compound; space group; system; expt.; theory; remark; result
In2GeSnO7; Cm; -; -; DFT-r2SCAN; -; direction-averaged hole mass mh (harmonic mean) 2.093 mₑ
GaAlN2; Cm; +2% biaxial strain in the (001) plane, other dimensions held; -; DFT-PBE; -; "direction-averaged hole mass mh (harmonic mean) 0.545 mₑ; E_strain 11.44 meV/atom; average of the two in-plane principal stresses (tension taken as positive) 8.009 GPa"
TiSi3O8; P3m1; (10-10) biaxial strain, ε = +4.5%; -; DFT-r2SCAN; -; "direction-averaged hole mass mh (harmonic mean) 1.420 mₑ; average of the two in-plane principal stresses (tension taken as positive) 8.894 GPa"
Ti2LaKO6; Fm-3m; using the KLaHf2O6 cell parameters; -; DFT-PBE; doubtful; direction-averaged hole mass mh (harmonic mean) 1.427 mₑ
ordered Sn0.5Ge0.5O2; P321; at 1 GPa; -; DFT-PBEsol; -; direction-averaged hole mass mh (harmonic mean) 1.515 mₑ
15R-SiC; R3m; +1% biaxial strain in the (0001) plane, other dimensions held; unstrained SiC (α, P63mc): hole mass 1 m_e (weighted average); DFT-PBEsol; -; "direction-averaged hole mass mh (harmonic mean) 0.607 mₑ; E_strain 3.840 meV/atom; average of the two in-plane principal stresses (tension taken as positive) 5.829 GPa"
WO3; Cmcm; [100] axis strained by -3%, remaining dimensions unchanged; -; DFT-PBE; doubtful; direction-averaged hole mass mh (harmonic mean) 1.642 mₑ
SnTi2PbO6; P4/mmm; at 3 GPa; -; DFT-PBEsol; -; direction-averaged hole mass mh (harmonic mean) 0.378 mₑ